DFT results

Ga1 Ge1 In1 N4 Zn1 (Pm)
functional: HSE06 hybrid DFT
calculated smallest direct gap: 1.229 eV

Ga1 In3 P3 Sb1 (Pm)
functional: HSE06 hybrid DFT
calculated smallest direct gap: 0.174 eV